Computed values

Formula	Symmetry	Functional	Calculated absorption threshold measured from the band-gap energy [eV]	Energy at which direct absorption first reaches 10 per micrometre [eV]	α_direct at λ = 589 nm [per μm]	Ideal solar cell efficiency η (thickness L = 0.5 μm, direct absorption) [%]
NiCo2O6	Cmce	r²SCAN+U+rVV10 shifted to the HSE06 gap	0.32	2.81	0.00	11.7
ZrCl3	C2/m	r²SCAN+rVV10 shifted to the HSE06 gap	0.19	3.36	3.3	20.5
NaCuIn2Se4	I-4	r²SCAN+rVV10 shifted to the HSE06 gap	0.08	2.48	7.1	31.3
monoclinic Rb2MnHf2Se6	C2/m	r²SCAN+rVV10 shifted to the HSE06 gap	0.19	2.58	0.041	16.4